Relaxed structures from a DFT study of B on Sn's site in Zn2SnO4 (P4122)

They can include metastable forms and reference structures, such as a clean host or a free molecule. Learned potentials proposed many of the starting structures, and made any amorphous part.

A periodic cell (BO160Sn39Zn80, charge -1), relaxed in r2SCAN with forces of up to 0.13 eV/Å left:
280
Lattice="6.133 12.266 -8.6148 6.133 12.266 8.6148 12.266 -6.133 -8.6148" pbc="T T T"
Zn 17.039 6.141 -15.078
O 18.352 7.691 -15.085
O 16.84 3.205 -13.017
O 16.838 6.062 -12.975
O 16.809 9.335 -13.001
Sn 15.338 4.692 -12.933
O 13.835 6.064 -12.879
Zn 18.401 10.895 -12.913
O 13.843 9.326 -12.843
O 19.958 9.355 -12.816
Zn 16.852 7.691 -11.857
O 15.192 4.554 -10.864
O 15.186 10.685 -10.852
Zn 13.632 -0.016 -10.761
Sn 13.698 3.061 -10.782
O 12.325 4.565 -10.833
Zn 13.646 6.126 -10.775
Sn 13.707 9.188 -10.778
Sn 19.826 9.202 -10.758
O 12.328 10.683 -10.837
O 18.451 10.704 -10.807
Zn 19.779 12.262 -10.765
O 12.321 1.567 -10.728
O 15.193 1.579 -10.702
O 12.325 7.693 -10.718
O 15.198 7.704 -10.687
O 18.451 7.7 -10.704
O 18.461 13.833 -10.71
O 21.328 13.843 -10.669
Sn 13.764 -3.082 -10.611
Zn 10.713 10.6 -9.757
Zn 10.702 4.572 -9.707
Zn 16.836 4.582 -9.7
Zn 16.831 10.715 -9.694
O 7.987 12.339 -8.786
O 10.418 12.347 -8.815
O 13.826 0.087 -8.679
O 13.844 2.94 -8.713
O 13.836 6.193 -8.673
O 7.721 9.063 -8.706
O 13.843 9.068 -8.703
O 19.952 12.323 -8.651
O 13.744 12.355 -8.681
Zn 12.091 13.725 -8.674
O 19.977 15.19 -8.692
O 13.663 -3.109 -8.643
O 10.703 0.06 -8.563
Zn 12.265 1.38 -8.619
Sn 15.334 1.441 -8.628
O 10.703 6.186 -8.565
O 16.831 6.196 -8.56
Sn 9.195 7.549 -8.616
Zn 12.271 7.504 -8.617
Zn 18.401 7.509 -8.61
Sn 15.333 7.57 -8.616
Zn 18.375 13.64 -8.616
Sn 15.286 13.692 -8.604
Sn 21.457 13.693 -8.601
Zn 12.469 -4.689 -8.509
O 10.686 2.928 -8.539
O 10.688 9.042 -8.539
O 16.82 9.063 -8.528
O 16.799 12.319 -8.548
O 16.822 15.174 -8.529
Zn 7.744 10.735 -7.563
Zn 13.805 -1.551 -7.539
Zn 7.68 4.558 -7.542
Zn 13.827 4.571 -7.546
Zn 13.788 10.747 -7.545
Zn 19.957 10.701 -7.52
Zn 19.958 16.837 -7.54
O 15.46 1.59 -6.555
O 9.346 7.711 -6.554
O 12.164 13.79 -6.572
Sn 10.723 15.292 -6.573
O 9.355 -4.57 -6.546
Sn 10.844 -3.065 -6.459
Zn 10.885 0.004 -6.457
O 9.34 1.578 -6.548
O 12.208 1.573 -6.515
Sn 10.835 3.07 -6.469
Zn 10.898 6.139 -6.462
Zn 17.023 6.129 -6.459
O 6.076 7.686 -6.516
O 12.213 7.713 -6.521
O 15.472 7.702 -6.545
O 18.34 7.699 -6.504
Sn 4.72 9.202 -6.469
Sn 10.833 9.212 -6.464
Sn 16.958 9.197 -6.461
O 12.138 10.763 -6.462
Zn 10.718 12.344 -6.489
Zn 17.017 12.258 -6.452
O 15.454 13.836 -6.538
O 18.335 13.821 -6.508
O 21.611 13.842 -6.535
Sn 16.956 15.321 -6.466
Zn 17.012 18.381 -6.466
O 9.327 -1.583 -6.375
O 12.186 -1.545 -6.371
O 9.339 4.555 -6.387
O 12.211 4.571 -6.413
O 15.472 4.559 -6.373
O 6.107 10.705 -6.449
O 9.334 10.682 -6.374
O 15.454 10.681 -6.38
O 18.346 10.683 -6.375
O 9.374 13.803 -6.409
O 12.17 16.803 -6.389
O 15.46 16.812 -6.385
O 18.338 16.821 -6.414
O 21.624 16.822 -6.39
Zn 13.829 1.547 -5.388
Zn 7.696 1.551 -5.386
Zn 7.701 7.689 -5.392
Zn 13.829 7.688 -5.386
Zn 7.763 13.833 -5.396
Zn 13.744 13.814 -5.434
Zn 19.955 13.79 -5.378
Zn 19.971 19.948 -5.4
O 10.69 -0.057 -4.351
O 4.556 3.158 -4.361
O 10.702 3.206 -4.398
O 16.82 3.196 -4.395
O 4.563 6.049 -4.356
O 10.713 6.073 -4.37
O 16.852 6.062 -4.35
O 10.692 9.331 -4.399
O 16.812 9.329 -4.395
O 16.839 12.191 -4.362
O 10.688 15.493 -4.408
O 16.822 15.465 -4.396
O 10.696 18.347 -4.357
O 16.825 18.324 -4.366
Zn 6.131 -1.379 -4.315
Sn 9.195 -1.436 -4.312
O 7.691 -0.067 -4.256
Zn 6.147 4.748 -4.307
Sn 9.211 4.697 -4.313
Zn 12.274 4.75 -4.306
Sn 15.34 4.698 -4.301
O 7.715 6.074 -4.269
O 13.841 6.072 -4.253
Sn 9.204 10.832 -4.292
Sn 15.327 10.835 -4.306
Zn 18.403 10.833 -4.262
Zn 6.147 10.89 -4.317
Zn 12.264 10.91 -4.339
O 10.707 12.178 -4.308
O 13.83 12.209 -4.261
Sn 15.32 16.95 -4.317
Sn 9.204 16.961 -4.315
Zn 12.239 16.969 -4.345
Zn 18.396 17.014 -4.317
O 13.82 18.318 -4.256
O 13.835 -0.05 -4.237
O 7.732 3.199 -4.231
O 13.852 3.204 -4.219
O 7.716 9.331 -4.225
O 13.835 9.341 -4.233
O 7.694 12.193 -4.234
O 19.972 12.169 -4.246
O 13.847 15.444 -4.229
O 19.985 15.46 -4.237
Zn 10.692 13.85 -3.279
Zn 4.565 1.521 -3.166
Zn 10.708 1.561 -3.227
Zn 4.58 7.68 -3.239
Zn 10.722 7.692 -3.237
Zn 16.87 7.697 -3.224
Zn 16.835 13.815 -3.241
Zn 10.7 19.94 -3.227
Zn 16.84 19.934 -3.236
Sn 7.581 3.069 -2.153
O 2.969 4.526 -2.201
O 6.226 4.582 -2.244
O 9.085 4.556 -2.249
O 12.336 4.567 -2.201
O 15.204 4.554 -2.229
Zn 7.527 6.134 -2.158
Sn 7.567 9.193 -2.154
Sn 13.708 9.196 -2.155
O 6.192 10.693 -2.204
O 9.058 10.672 -2.222
O 12.331 10.687 -2.204
O 15.204 10.682 -2.237
O 18.478 10.681 -2.223
Zn 7.506 12.266 -2.156
Zn 13.629 12.258 -2.161
Sn 13.69 15.317 -2.163
O 9.054 16.824 -2.227
O 12.319 16.818 -2.206
O 15.187 16.807 -2.244
Zn 13.627 18.375 -2.164
Sn 13.697 21.435 -2.163
Zn 7.509 0 -2.147
O 6.212 1.561 -2.127
O 9.066 1.567 -2.07
Sn 13.704 3.064 -2.148
Zn 13.661 6.132 -2.149
O 6.197 7.694 -2.109
O 9.07 7.704 -2.075
O 12.339 7.69 -2.102
O 15.213 7.708 -2.078
O 18.48 7.702 -2.084
O 9.058 13.847 -2.067
O 12.31 13.825 -2.103
O 15.19 13.832 -2.072
O 12.319 19.946 -2.09
O 15.193 19.95 -2.072
O 2.992 1.377 -1.825
Zn 10.712 4.556 -1.069
Zn 10.712 10.705 -1.083
Zn 16.881 10.698 -1.074
Zn 10.701 16.831 -1.079
Zn 4.63 4.567 -1.042
Zn 16.834 4.587 -1.042
B 3.077 0.571 -0.648
O 7.753 2.958 -0.101
O 7.708 6.185 -0.054
O 13.887 6.188 -0.054
O 7.715 9.046 -0.084
O 13.855 9.039 -0.087
O 7.697 12.321 -0.053
O 13.829 12.319 -0.055
O 7.707 15.191 -0.07
O 13.841 15.182 -0.088
O 13.825 18.448 -0.051
O 4.575 6.226 0.044
O 10.72 6.187 0.049
O 16.949 6.23 0.046
Zn 6.142 7.504 0
Zn 12.297 7.495 0.003
Sn 9.211 7.553 -0.007
Sn 15.396 7.565 -0.011
Zn 12.262 13.638 -0.003
Sn 9.197 13.697 0.001
Sn 15.333 13.691 -0.004
Zn 12.261 19.763 0.004
O 4.726 3.02 0.053
O 4.55 9.076 0.076
O 10.694 9.051 0.081
O 16.801 9.088 0.1
O 10.695 12.319 0.057
O 10.684 15.188 0.1
O 10.69 18.446 0.068
O 10.689 21.32 0.084
Zn 7.625 4.559 1.09
Zn 7.687 10.695 1.062
Zn 13.824 10.691 1.064
Zn 4.748 6.101 2.142
O 6.066 7.691 2.096
O 9.34 7.696 2.066
O 12.21 7.682 2.098
Sn 4.69 9.187 2.143
Sn 10.837 9.181 2.147
O 9.33 13.824 2.077
O 12.205 13.814 2.104
O 3.172 4.599 2.236
O 6.068 10.688 2.192
O 9.335 10.67 2.231
O 12.202 10.689 2.205
Zn 10.879 12.252 2.154
Sn 10.826 15.308 2.176
O 12.199 16.814 2.217
Zn 10.873 18.383 2.168
O 9.328 16.788 2.272
Zn 7.683 7.659 3.217
Zn 7.686 13.828 3.253
O 10.687 9.318 4.216
Zn 6.125 10.828 4.274
Sn 9.192 10.802 4.295
O 7.687 12.176 4.346
O 10.678 12.192 4.269
O 7.694 9.31 4.378
Sn 9.204 16.922 4.352
O 7.774 15.385 4.509
O 9.052 10.632 6.346
O 6.171 10.656 6.408
Zn 7.351 12.254 6.364

A periodic cell (BO160Sn39Zn80, charge +1), relaxed in r2SCAN with forces of up to 0.11 eV/Å left:
280
Lattice="6.133 12.266 -8.6148 6.133 12.266 8.6148 12.266 -6.133 -8.6148" pbc="T T T"
O 18.409 7.71 -15.204
Zn 17.027 6.143 -15.066
O 16.844 3.223 -13.026
O 16.845 6.08 -12.995
O 16.849 9.33 -13.036
Sn 15.337 4.705 -12.939
O 13.837 6.078 -12.885
O 13.865 9.332 -12.852
Zn 18.413 10.894 -12.907
O 19.967 9.371 -12.811
Zn 16.852 7.695 -11.855
O 15.196 4.572 -10.871
O 15.211 10.682 -10.87
Zn 13.652 0.02 -10.777
Sn 13.695 3.087 -10.791
O 12.319 4.583 -10.844
Zn 13.652 6.139 -10.776
Sn 13.723 9.194 -10.778
Sn 19.821 9.199 -10.753
O 12.354 10.704 -10.843
O 18.45 10.703 -10.801
O 12.33 1.577 -10.732
O 15.199 1.605 -10.7
O 12.331 7.71 -10.721
O 15.208 7.712 -10.685
O 18.449 7.699 -10.706
Zn 19.756 12.271 -10.741
O 18.445 13.843 -10.704
O 21.324 13.85 -10.672
Zn 10.735 10.572 -9.785
Zn 10.698 4.581 -9.711
Zn 16.837 4.6 -9.702
Zn 16.837 10.712 -9.677
O 8.004 12.382 -8.775
O 10.429 12.368 -8.835
O 13.835 0.139 -8.685
O 13.841 2.982 -8.717
O 13.841 6.205 -8.671
O 7.734 9.074 -8.709
O 13.85 9.065 -8.702
O 13.799 12.29 -8.682
Zn 12.171 13.475 -8.669
O 19.973 15.192 -8.694
Zn 12.385 -4.892 -8.561
O 10.712 0.074 -8.572
Zn 12.259 1.426 -8.626
Sn 15.334 1.509 -8.621
O 10.705 6.19 -8.562
O 16.835 6.202 -8.551
Zn 12.275 7.503 -8.617
Zn 18.402 7.509 -8.607
Sn 9.199 7.551 -8.618
Sn 15.342 7.575 -8.606
O 19.946 12.332 -8.649
Sn 15.295 13.686 -8.601
Zn 18.373 13.652 -8.611
Sn 21.457 13.693 -8.603
O 10.686 2.939 -8.538
O 10.689 9.05 -8.541
O 16.825 9.068 -8.514
O 16.807 12.323 -8.54
O 16.793 15.184 -8.534
Zn 7.746 10.713 -7.554
Zn 7.684 4.565 -7.549
Zn 13.832 4.604 -7.523
Zn 13.813 10.692 -7.511
Zn 19.943 10.699 -7.546
Zn 19.951 16.839 -7.545
Zn 13.86 -1.349 -7.439
O 12.086 13.851 -6.713
O 9.383 -4.56 -6.559
O 9.344 1.583 -6.555
O 9.348 7.719 -6.552
Sn 10.87 -3.06 -6.488
Zn 10.892 0.017 -6.467
O 12.212 1.583 -6.515
O 15.453 1.617 -6.544
Sn 10.833 3.08 -6.464
Zn 10.895 6.147 -6.452
O 6.089 7.708 -6.521
O 12.215 7.726 -6.517
O 15.48 7.714 -6.529
O 18.347 7.7 -6.499
Sn 4.72 9.213 -6.478
Sn 10.835 9.221 -6.468
O 6.103 10.726 -6.462
O 12.132 10.789 -6.472
Zn 10.682 12.331 -6.451
O 15.434 13.839 -6.542
O 18.32 13.833 -6.51
O 21.612 13.85 -6.535
Sn 10.613 15.301 -6.508
Sn 16.943 15.331 -6.467
Zn 17.019 18.394 -6.471
O 9.358 -1.584 -6.397
O 12.222 -1.545 -6.42
O 9.33 4.556 -6.377
O 12.208 4.581 -6.401
O 15.482 4.589 -6.354
Zn 17.03 6.143 -6.447
Sn 16.974 9.198 -6.443
O 9.331 10.692 -6.373
O 15.475 10.682 -6.364
O 18.358 10.684 -6.367
Zn 17.037 12.258 -6.439
O 9.336 13.788 -6.392
O 15.442 16.814 -6.397
O 18.329 16.826 -6.42
O 21.619 16.829 -6.394
Zn 13.723 13.839 -5.471
Zn 7.705 1.556 -5.395
Zn 13.819 1.578 -5.362
Zn 7.704 7.684 -5.388
Zn 13.83 7.701 -5.377
Zn 7.726 13.836 -5.359
Zn 19.951 13.813 -5.391
Zn 19.976 19.953 -5.405
O 10.709 -0.062 -4.368
O 4.556 3.179 -4.377
O 10.681 3.204 -4.39
O 16.824 3.22 -4.38
O 4.566 6.069 -4.373
O 10.698 6.075 -4.358
O 10.698 9.343 -4.4
O 16.849 9.35 -4.36
O 10.688 15.495 -4.397
O 16.807 15.473 -4.402
Zn 12.245 16.966 -4.363
O 16.817 18.336 -4.378
Zn 6.153 -1.385 -4.333
Sn 9.218 -1.442 -4.329
O 7.712 -0.063 -4.261
Sn 9.197 4.697 -4.307
Sn 15.345 4.728 -4.285
Zn 6.132 4.751 -4.308
Zn 12.267 4.761 -4.3
O 7.695 6.067 -4.252
O 16.876 6.091 -4.306
Sn 9.199 10.832 -4.283
Zn 6.143 10.884 -4.312
Zn 12.262 10.909 -4.331
Sn 15.329 10.857 -4.304
O 10.704 12.194 -4.322
O 13.819 12.232 -4.298
O 16.863 12.187 -4.333
O 19.947 12.177 -4.262
O 13.809 15.46 -4.259
Sn 15.315 16.959 -4.33
Zn 18.393 17.031 -4.325
O 13.799 18.313 -4.29
O 10.722 18.356 -4.341
O 13.828 -0.031 -4.217
O 7.697 3.197 -4.204
O 13.85 3.229 -4.214
O 13.838 6.09 -4.242
O 7.717 9.333 -4.226
O 13.846 9.362 -4.232
Zn 18.406 10.825 -4.235
O 7.686 12.195 -4.232
O 19.983 15.474 -4.244
Sn 9.212 17 -4.239
Zn 4.582 7.703 -3.25
Zn 4.609 1.527 -3.231
Zn 10.706 1.557 -3.234
Zn 10.722 7.699 -3.235
Zn 16.895 7.728 -3.19
Zn 10.693 13.844 -3.248
Zn 16.841 13.834 -3.244
Zn 16.851 19.944 -3.245
Zn 10.707 19.964 -3.223
O 2.983 4.597 -2.292
O 15.18 16.813 -2.261
Zn 7.561 -0.002 -2.179
O 6.188 4.57 -2.189
O 9.053 4.552 -2.234
O 12.324 4.573 -2.201
O 15.189 4.563 -2.223
Zn 7.52 6.141 -2.153
Sn 7.565 9.196 -2.156
Sn 13.72 9.21 -2.156
O 6.19 10.694 -2.206
O 9.063 10.676 -2.22
O 12.343 10.7 -2.208
O 15.217 10.701 -2.238
Zn 13.634 12.275 -2.171
Sn 13.687 15.321 -2.173
O 9.055 16.829 -2.187
O 12.32 16.823 -2.211
Zn 13.624 18.38 -2.176
Sn 13.709 21.446 -2.161
O 9.046 1.564 -2.067
Sn 7.561 3.067 -2.135
Sn 13.695 3.069 -2.149
Zn 13.646 6.136 -2.146
O 6.19 7.697 -2.104
O 9.066 7.707 -2.074
O 12.347 7.707 -2.102
O 15.236 7.726 -2.074
O 18.574 10.632 -2.098
Zn 7.501 12.264 -2.148
O 9.054 13.849 -2.068
O 12.313 13.828 -2.108
O 15.19 13.843 -2.087
O 12.329 19.963 -2.094
O 15.199 19.96 -2.079
O 6.164 1.568 -2.041
Sn 1.632 3.055 -2.035
O 3.011 1.373 -1.863
O 18.57 7.756 -1.947
Zn 16.815 4.544 -1.07
Zn 10.703 4.57 -1.077
Zn 4.57 4.748 -1.133
Zn 10.723 10.704 -1.08
Zn 16.876 10.71 -1.069
Zn 10.727 16.831 -1.058
B 3.088 0.577 -0.67
O 7.68 2.915 -0.086
O 13.877 6.198 -0.056
O 7.712 9.05 -0.084
O 13.884 9.055 -0.087
O 7.699 12.322 -0.052
O 13.837 12.324 -0.063
O 7.706 15.184 -0.071
O 13.842 15.191 -0.096
O 13.827 18.455 -0.06
O 2.297 3.248 0.005
O 3.804 3.235 0.021
O 7.696 6.191 -0.049
O 10.714 6.19 0.048
O 16.898 6.181 0.035
Zn 6.146 7.54 0.01
Zn 12.29 7.5 -0.002
Sn 9.208 7.557 -0.006
Sn 15.385 7.567 -0.017
Zn 12.27 13.636 -0.008
Sn 9.201 13.693 -0.004
Sn 15.332 13.701 -0.016
Zn 12.264 19.767 -0.003
O 4.562 6.27 0.061
O 4.557 9.109 0.091
O 10.7 9.051 0.077
O 16.885 9.055 0.071
O 10.703 12.32 0.051
O 10.695 15.182 0.092
O 10.696 18.454 0.066
O 10.691 21.313 0.077
Zn 7.639 4.557 1.069
Zn 7.687 10.699 1.062
Zn 13.832 10.706 1.061
O 5.951 4.481 2.096
O 6.06 7.7 2.107
O 9.347 7.708 2.064
O 12.221 7.693 2.089
Sn 10.846 9.191 2.14
Zn 10.893 12.257 2.14
O 9.346 13.829 2.07
O 12.216 13.819 2.102
Zn 4.742 6.134 2.163
Sn 4.693 9.208 2.161
O 6.076 10.701 2.206
O 9.341 10.679 2.228
O 12.215 10.695 2.198
Sn 10.841 15.313 2.159
O 9.333 16.795 2.228
O 12.203 16.824 2.21
Zn 10.902 18.406 2.152
O 3.171 4.658 2.325
Zn 7.693 7.675 3.212
Zn 7.706 13.824 3.216
O 10.7 9.331 4.214
Zn 6.133 10.833 4.277
Sn 9.205 10.81 4.287
O 7.7 12.195 4.346
O 10.699 12.194 4.256
Sn 9.195 16.955 4.273
O 7.704 9.324 4.38
O 7.783 15.384 4.498
O 9.061 10.659 6.347
Zn 7.383 12.251 6.333
O 6.186 10.68 6.421

A periodic cell (BO160Sn39Zn80, charge +3), relaxed in r2SCAN with forces of up to 0.26 eV/Å left:
280
Lattice="6.133 12.266 -8.6148 6.133 12.266 8.6148 12.266 -6.133 -8.6148" pbc="T T T"
O 18.282 7.708 -15.156
Zn 16.969 6.134 -15.085
O 16.809 3.206 -13.003
O 16.826 6.079 -12.987
O 16.795 9.335 -12.995
Sn 15.316 4.706 -12.922
O 13.821 6.079 -12.861
Zn 18.374 10.905 -12.9
O 13.821 9.35 -12.817
O 19.944 9.331 -12.845
Zn 16.818 7.687 -11.828
O 15.195 4.558 -10.855
Zn 13.634 0.012 -10.771
Sn 13.7 3.072 -10.77
O 12.323 4.571 -10.826
Zn 13.642 6.136 -10.763
Sn 19.829 9.196 -10.76
O 12.316 10.723 -10.788
O 15.189 10.691 -10.831
O 18.461 10.701 -10.825
Zn 19.788 12.264 -10.777
O 12.323 1.57 -10.718
O 15.193 1.572 -10.69
O 12.316 7.704 -10.7
O 15.183 7.716 -10.676
O 18.457 7.694 -10.726
Sn 13.686 9.207 -10.747
O 18.469 13.825 -10.713
O 21.333 13.826 -10.689
Zn 10.7 4.576 -9.71
Zn 16.838 4.575 -9.694
Zn 16.853 10.698 -9.681
Zn 10.685 10.763 -9.704
O 13.819 0.089 -8.677
O 13.852 2.934 -8.699
O 13.846 6.186 -8.664
O 7.707 9.034 -8.695
O 13.848 9.049 -8.681
O 13.856 12.31 -8.651
O 19.972 12.306 -8.668
O 10.589 12.573 -8.715
O 19.979 15.178 -8.695
Zn 12.196 -4.533 -8.607
O 13.586 -3.027 -8.646
O 10.704 0.073 -8.565
Zn 12.259 1.416 -8.618
Sn 15.341 1.443 -8.622
O 10.713 6.195 -8.562
O 16.846 6.188 -8.559
Zn 12.285 7.496 -8.615
Zn 18.407 7.506 -8.61
Sn 9.217 7.551 -8.64
Sn 15.345 7.56 -8.61
Zn 12.368 13.647 -8.614
Zn 18.417 13.632 -8.609
Sn 15.368 13.684 -8.609
Sn 21.467 13.685 -8.618
O 10.686 2.934 -8.541
O 10.662 9.111 -8.541
O 16.836 9.056 -8.517
O 16.857 12.306 -8.534
O 16.83 15.188 -8.524
O 8.629 13.614 -7.972
Zn 13.74 -1.461 -7.5
Zn 7.687 4.567 -7.548
Zn 13.839 4.576 -7.528
Zn 13.863 10.682 -7.53
Zn 19.963 10.699 -7.528
Zn 19.941 16.831 -7.548
Zn 7.678 10.237 -7.212
O 9.093 13.793 -6.679
O 9.34 1.584 -6.555
O 9.315 7.758 -6.564
Zn 10.868 12.237 -6.551
O 12.113 13.814 -6.572
Sn 10.78 15.346 -6.583
O 9.306 -4.554 -6.544
Zn 10.854 0.027 -6.45
O 12.206 1.57 -6.519
O 15.485 1.567 -6.548
Sn 10.836 3.076 -6.469
Zn 10.896 6.125 -6.464
Zn 17.03 6.127 -6.456
O 6.081 7.719 -6.515
O 12.215 7.696 -6.524
O 15.488 7.702 -6.535
O 18.354 7.689 -6.503
Sn 10.854 9.188 -6.476
O 12.185 10.731 -6.474
O 15.459 13.841 -6.54
O 18.334 13.822 -6.501
O 21.593 13.819 -6.537
Sn 16.966 15.329 -6.454
Zn 17.024 18.402 -6.464
Sn 10.762 -3.042 -6.443
O 9.297 -1.558 -6.36
O 12.155 -1.552 -6.367
O 6.076 4.566 -6.4
O 9.341 4.566 -6.384
O 12.216 4.569 -6.407
O 15.491 4.557 -6.364
Sn 4.657 9.18 -6.45
Sn 16.982 9.184 -6.445
O 6.044 10.697 -6.398
O 9.356 10.732 -6.406
O 15.495 10.679 -6.367
O 18.367 10.678 -6.352
Zn 17.04 12.254 -6.435
O 15.469 16.821 -6.386
O 18.337 16.831 -6.404
O 21.601 16.833 -6.386
Zn 7.701 1.553 -5.395
Zn 13.827 1.562 -5.392
Zn 7.686 7.645 -5.363
Zn 13.839 7.678 -5.388
Zn 13.798 13.828 -5.407
Zn 19.944 13.8 -5.364
Zn 19.929 19.967 -5.366
Zn 7.459 13.81 -5.258
O 10.674 12.244 -4.451
O 10.618 15.401 -4.517
O 10.683 -0.053 -4.354
O 4.567 3.183 -4.369
O 10.701 3.209 -4.396
O 16.848 3.2 -4.38
O 4.574 6.057 -4.352
O 10.709 6.082 -4.377
O 16.847 9.327 -4.361
O 10.7 9.362 -4.417
O 16.807 15.474 -4.39
Zn 12.26 16.981 -4.354
O 10.701 18.298 -4.394
O 16.822 18.345 -4.365
Zn 6.132 -1.373 -4.299
Sn 9.182 -1.426 -4.286
O 13.836 -0.074 -4.28
Zn 6.147 4.737 -4.304
Sn 9.218 4.697 -4.309
Sn 15.355 4.697 -4.29
Zn 12.284 4.75 -4.312
O 16.869 6.068 -4.329
O 7.727 9.345 -4.254
Sn 9.21 10.846 -4.295
Sn 15.333 10.835 -4.306
Zn 18.405 10.828 -4.265
Zn 6.095 10.868 -4.271
Zn 12.261 10.906 -4.329
O 7.675 12.182 -4.25
O 13.821 12.208 -4.289
O 16.854 12.187 -4.34
O 13.81 15.476 -4.256
Sn 9.186 16.94 -4.337
Sn 15.322 16.971 -4.319
Zn 18.388 17.028 -4.304
O 13.807 18.33 -4.276
O 7.689 -0.047 -4.237
O 7.726 3.2 -4.222
O 13.865 3.202 -4.222
O 7.706 6.057 -4.241
O 13.852 6.071 -4.25
O 13.841 9.347 -4.244
O 19.959 12.165 -4.235
O 19.974 15.466 -4.227
Zn 4.645 1.549 -3.227
Zn 10.725 1.569 -3.236
Zn 4.577 7.685 -3.23
Zn 10.72 7.697 -3.243
Zn 16.887 7.678 -3.203
Zn 10.702 13.827 -3.25
Zn 16.842 13.83 -3.238
Zn 10.702 19.929 -3.247
Zn 16.849 19.959 -3.238
O 9.067 16.801 -2.269
O 15.175 16.825 -2.251
Zn 7.545 -0.004 -2.151
Sn 7.608 3.065 -2.157
Sn 13.71 3.06 -2.154
O 6.215 4.548 -2.192
O 2.963 4.55 -2.211
O 9.083 4.553 -2.233
O 12.338 4.562 -2.213
O 15.21 4.551 -2.221
Zn 7.528 6.131 -2.153
Zn 13.648 6.131 -2.161
Sn 7.576 9.192 -2.166
Sn 13.698 9.202 -2.169
O 6.195 10.686 -2.207
O 9.069 10.692 -2.244
O 12.319 10.705 -2.24
O 15.186 10.7 -2.245
O 18.484 10.66 -2.192
Zn 13.636 12.27 -2.165
Sn 13.686 15.33 -2.171
O 12.301 16.821 -2.248
Zn 13.621 18.391 -2.176
O 6.226 1.566 -2.078
O 9.084 1.57 -2.058
Sn 1.534 3.067 -2.052
O 6.202 7.693 -2.112
O 9.073 7.716 -2.083
O 12.335 7.698 -2.115
O 15.223 7.726 -2.07
Zn 7.503 12.256 -2.133
O 9.059 13.84 -2.083
O 12.313 13.83 -2.127
O 15.183 13.847 -2.088
O 12.318 19.97 -2.102
O 15.189 20.01 -2.081
Sn 13.682 21.473 -2.149
O 18.588 7.651 -2.017
O 3.069 1.556 -1.723
Zn 4.602 4.596 -1.103
Zn 10.735 4.574 -1.069
Zn 10.724 10.709 -1.074
Zn 16.83 10.736 -1.09
Zn 10.702 16.835 -1.089
Zn 16.841 4.593 -1.043
B 3.685 1.508 -0.41
O 7.707 2.906 -0.073
O 7.706 6.197 -0.063
O 13.838 6.183 -0.064
O 7.713 9.057 -0.094
O 13.822 9.061 -0.097
O 7.707 12.324 -0.055
O 13.828 12.327 -0.068
O 7.714 15.189 -0.08
O 13.832 15.191 -0.098
O 13.839 18.453 -0.072
O 4.412 2.75 -0.029
O 16.895 6.255 0.047
Zn 6.139 7.514 -0.009
Zn 12.265 7.514 -0.007
Sn 9.209 7.572 -0.006
Sn 15.312 7.572 -0.001
O 10.71 12.327 0.047
Zn 12.267 13.647 -0.007
Sn 9.209 13.698 -0.009
Sn 15.328 13.703 -0.015
Zn 12.257 19.743 -0.006
O 4.566 6.176 0.054
O 10.706 6.195 0.054
O 4.568 9.055 0.082
O 10.693 9.065 0.079
O 16.756 9.108 0.096
O 10.693 15.194 0.082
O 10.7 18.443 0.062
O 10.684 21.324 0.095
Zn 7.719 4.586 1.056
Zn 7.691 10.702 1.065
Zn 13.802 10.711 1.064
O 6.037 4.533 2.112
Zn 4.764 6.149 2.149
O 6.081 7.695 2.096
O 9.339 7.717 2.068
O 12.202 7.704 2.1
Sn 10.832 9.203 2.15
Zn 10.892 12.268 2.149
O 9.351 13.836 2.067
O 12.212 13.827 2.103
O 3.169 4.528 2.18
Sn 4.71 9.201 2.156
O 6.088 10.697 2.214
O 9.34 10.694 2.239
O 12.2 10.706 2.218
Sn 10.841 15.324 2.155
Zn 10.889 18.39 2.161
O 9.337 16.796 2.259
Zn 7.699 7.689 3.222
Zn 7.711 13.827 3.212
O 10.684 9.349 4.235
Sn 9.207 10.826 4.3
Zn 6.146 10.878 4.305
O 10.693 12.212 4.284
Sn 9.212 16.946 4.32
O 7.708 9.354 4.404
O 7.725 12.222 4.36
O 7.775 15.397 4.49
O 9.012 10.765 6.415
Zn 7.574 12.286 6.37
O 6.236 10.756 6.485
